Q: What does r2SCAN meta-GGA give for Zr5GeSb3 (space group #193) (species: Ni, start: crystal)?
A: The −ΔE_rxn with solid Ni is 0.47 eV per Ni atom and the relative mass increase Δm/m0 for the first Ni uptake step is 17.9 %.